Computed values

[r²SCAN+rVV10] AlN with 6.25% cation-site Si doping compensated by 2.08% cation-site vacancies in the layered-hexagonal (h-BN-type) phase, layers held planar, clamped to the wurtzite phase's (0001) plane at +1% biaxial strain, one quasi-random Al44Si3N48 cell (remark: not checked against measurements): energy relative to the wurtzite film = 337.2 meV per formula unit
[LDA] layered hexagonal phase of AlN containing zinc at 8.33% and titanium at 8.33% of the cation sites, constrained to stay flat, clamped to the wurtzite phase's (0001) plane at -2% biaxial strain, one quasi-random Al40Zn4Ti4N48 cell (remark: not checked against measurements): energy relative to the wurtzite film = 483.4 meV per formula unit